Calculated properties

formula	symmetry	functional	D_calc [g/cm^3]	mean nearest-neighbour distance [Å]	lattice parameter a [Å]	mean bond length at the Zr site for 14-fold coordination [Å]
Zr3Ir	Pm-3n	r²SCAN	9.800	2.782	5.405	3.141